Cs3Al2F9 in P6_3/mmc / r2SCAN / hole Frohlich coupling: 20.5
In2Mo3O12 in Pbcn / r2SCAN / hole Frohlich coupling: 7.91
CaTa4O11 in P6322 / r2SCAN / hole Frohlich coupling: 4.07 / hole polaron binding: 347 meV
ordered ZnSe0.25S0.75 in R3m / r2SCAN / hole Frohlich coupling: 1.11 / hole polaron binding: 44 meV / hole polaron mass: 1.1 m_e
Mg3Nb2O8 in Cmce / r2SCAN / hole Frohlich coupling: 6.30
Ba2Si3O8 in P2_1 / r2SCAN / hole Frohlich coupling: 15.8
10H-ZnS / r2SCAN / hole Frohlich coupling: 1.17 / hole polaron binding: 51 meV / hole polaron mass: 1.5 m_e
ZnIr2Se4 in Fd-3m / r2SCAN / hole Frohlich coupling: 0.226 / hole polaron binding: 4.0 meV / hole polaron mass: 1.5 m_e
Sc(NH3)Cl3 in P-1 / r²SCAN+rVV10 and r²SCAN / hole Frohlich coupling: 5.30 / hole polaron binding: 213 meV
arcanite (K2SO4) / r2SCAN / hole Frohlich coupling: 13.0
Li2PdP2O7 in Imma / r2SCAN / hole Frohlich coupling: 4.20 / hole polaron binding: 376 meV
LaMg2ZnP3 in P6_3/mmc / r2SCAN / hole Frohlich coupling: 0.966 / hole polaron binding: 30 meV / hole polaron mass: 0.73 m_e
La4Al6O15 in C2/c / r2SCAN / hole Frohlich coupling: 13.7
Ba2B2O5 in P-1 / r2SCAN / hole Frohlich coupling: 9.28
Li16Ta2ON8 in R-3 / r2SCAN / hole Frohlich coupling: 4.05 / hole polaron binding: 327 meV
Li2TeO3 in C2/c / r²SCAN+rVV10 and r²SCAN / hole Frohlich coupling: 4.64 / hole polaron binding: 361 meV
Ca6GaN5 in P6_3/mcm / r2SCAN / hole Frohlich coupling: 3.44 / hole polaron binding: 202 meV / hole polaron mass: 8.8 m_e
PbSn(PO4)2 in P2_1/c / r2SCAN / hole Frohlich coupling: 9.20
SrCu2GeS4 in P3_221 / r2SCAN / hole Frohlich coupling: 1.11 / hole polaron binding: 30 meV / hole polaron mass: 1.2 m_e
SmBi2O4I in P4/mmm / r2SCAN / hole Frohlich coupling: 3.01 / hole polaron binding: 122 meV / hole polaron mass: 2.5 m_e
CsGaS2-mC16 in C2/c / r²SCAN+rVV10 and r²SCAN / hole Frohlich coupling: 5.65
AlF3 in P4/mbm / r2SCAN / hole Frohlich coupling: 10.5
Cs2SeCl6 in Fm-3m / r²SCAN+rVV10 and r²SCAN / hole Frohlich coupling: 5.73
Sr3Ga4O9 in P-1 / r2SCAN / hole Frohlich coupling: 13.6